slab model of the orthorhombic Pca21 ZrO2 (011) surface (free-standing, 8 cation layers), polar axis c, with 2 × (O replaced by 2 F) on each face per 38 Å² cell by PBEsol on r2SCAN+rVV10 geometries (remark: not checked against measurements) -> energy of the parent bulk crystal relative to the bulk monoclinic (P21/c) phase 52.3 meV per cation
unsupported (110) nanosheet comprising 6 cationic layers of t-Hf0.5Zr0.5O2 (P42/nmc), indexed on a 3.6 × 3.6 × 5.2 Å cell, Hf and Zr in alternate planes, 2×1 cell, bare, held to its symmetry by HSE06 on r2SCAN+rVV10 geometries (remark: not checked against measurements) -> energy of the parent bulk crystal relative to the bulk monoclinic (P21/c) phase 124.8 meV per cation
slab model of the orthorhombic Pca21 HfO2 (111) surface (free-standing, 5 cation layers), polar axis c, with 2 × (OH⁻ added on the positive face and H⁺ added on the negative face) per 45 Å² cell by r2SCAN+rVV10 (remark: not checked against measurements) -> energy of the parent bulk crystal relative to the bulk monoclinic (P21/c) phase 44.8 meV per cation